Computed values

Calculations on Rh2Zn (I4/mmm, No. 139) with PET-OMAD-S (machine-learned potential) yield a shear modulus (Hill average) of 107.8 GPa, a Young's modulus (Hill average) of 275.3 GPa, an elastic constant C11 of 406.0 GPa, an elastic constant C12 of 95.48 GPa, an elastic constant C13 of 148.1 GPa and an elastic constant C33 of 269.6 GPa.

Calculations on substitutional Nb on the Ti site (Nb_Ti) in Ti3Rh2In3 (P-62m, No. 189) (substituted fraction x = 1/9) with vdW-DF-cx (remark: doubtful: it includes the strain energy of another functional's geometry) yield a substitution energy of 0.82 eV.